First-principles data

crystal  symmetry  case  theory  bulk modulus K [GPa]  experiment
Ni6AlBi  Pmm2  -  PET-OMat-S (machine-learned potential)  159  -
HfCoSi  F4̄3m, #216  -  DFT (PBEsol)  166  -
SnTe (tin telluride)  R3̄m, #166  at the lattice parameters of GeTe  PET-OMat-S (machine-learned potential)  70  unstrained SnTe (cubic, Fm-3m): bulk modulus = 43.5 GPa (300 K)
ThCo₂  P6/mmm, #191  -  PET-OMat-S (machine-learned potential)  102  -
FePd₂Ni₃  P4mm, #99  -  MACE-MPA-0 (machine-learned potential)  181  -
4H-silicon  P6₃/mmc, #194  -  DFT (PBE)  88  Si (diamond, Fd-3m): bulk modulus = 98 GPa
2H-silicon carbide  P6₃mc, #186  -  DFT-LDA  229  SiC (phase not stated): bulk modulus = 210 GPa (polycrystal, 298 K)
B2 ScAl  Pm3̄m, #221  -  RPBE  73  -
Cd2HgZn2S5  Cm  -  Stillinger-Weber (force field)  73  -
CSi₃  R3̄m, #166  -  MACE-MPA-0 (machine-learned potential)  89  -
AlNbO₄ (aluminum niobate)  P2₁, #4  -  SevenNet-0 (machine-learned potential)  86  -
Ga₂Al₃Sb₂As₃  R3m, #160  -  PET-MAD-S 1.6 (machine-learned potential)  59  -
CaTaO3  Pm-3m  -  MACE-MPA-0 (machine-learned potential)  194  -
wurtzite MgTe  P63mc  -  DFT (PBEsol)  36  -
Fe₆GaSn  P4/mmm, #123  -  SevenNet-0 (machine-learned potential)  154  -
Pt2NCl  P42  -  SevenNet-l3i5 (machine-learned potential)  54  -